| Compound | Symmetry | Case | Theory | Remark | Conduction-band effective mass [mₑ] |
|---|---|---|---|---|---|
| Hg3AsSe3SI | P63mc | sheet, 2 layers | r2SCAN+D3(BJ) | - | 0.27 |
| SnZn2GeS6 | #146 | - | revTPSS | doubtful: the gap is so narrow that the bands may be inverted | 0.12 |
| MoSTe | #160 | free-standing 2D crystal, 1 layer | PBE+D3(BJ) | doubtful | 0.66 |
| ZrGeSi4N8 | #12 | - | DFT-PBE | - | 0.34 |
| Zn3MgO4 | #6 | - | DFT-r2SCAN | - | 0.25 |
| In2GaAlO6 | R3 | - | DFT-PBEsol | - | 0.23 |
| PbSi5C6 | Cm | - | DFT-r2SCAN | doubtful | 0.31 |
| AlGaScInO6 | #146 | - | DFT-PBE | - | 0.36 |
| AlScGa4In2O12 | #1 | - | DFT-r2SCAN | - | 0.30 |
| LiNa2S3 | #38 | - | DFT-PBEsol | - | 0.31 |
| ZrCeO2S2 | #160 | free-standing 2D crystal, 1 layer | DFT-PBE | doubtful | 3.23 |
| brucite MgH2O2 | - | free-standing 2D crystal, 5 layers | optB86b-vdW | - | 0.89 |